DFT results

rev-vdW-DF2 predicts that the TS for inward diffusion of O into Si-terminated tetragonal MoSi₂(112) (the most weakly bound atom of an adsorbed layer of 9.7 O atoms/nm² (8 per cell), with the others left on the surface, between its most stable site on the surface and that up to 2.15 Å deep) (remark: the layer reconstructs the surface, and other reconstructions may be lower) has an O z-coordinate relative to the top atoms of the clean slab (positive towards vacuum) of 0.56 Å, a closest oxygen–silicon contact distance of 1.64 Å, a closest oxygen–molybdenum contact distance of 2.20 Å, a r(O···O) to the closest other O in the layer of 2.54 Å and a Bader charge on O of -1.51 e.

rev-vdW-DF2 predicts that interstitial O in the Rh(100) subsurface (the most weakly bound atom of an adsorbed layer of 5.2 O atoms/nm² (3 per cell), with the others left on the surface, most stable site up to 2.15 Å deep) has an O z-coordinate relative to the top atoms of the clean slab (positive towards vacuum) of -0.38 Å, a closest oxygen–rhodium contact distance of 1.94 Å, a r(O···O) to the closest other O in the layer of 3.89 Å and a Bader charge on O of -0.85 e.

rev-vdW-DF2 predicts that O absorbed interstitially just under the Al-terminated NiAl(100) surface (the most weakly bound atom of an adsorbed layer of 4.5 O atoms/nm² (3 per cell), with the others left on the surface, most stable site up to 2.15 Å deep) (remark: the layer reconstructs the surface, and other reconstructions may be lower; a host atom moved far off its site) has an O z-coordinate relative to the top atoms of the clean slab (positive towards vacuum) of -1.60 Å, a closest oxygen–aluminum contact distance of 1.88 Å, a closest oxygen–nickel contact distance of 2.27 Å, a r(O···O) to the closest other O in the layer of 5.51 Å and a Bader charge on O of -1.77 e.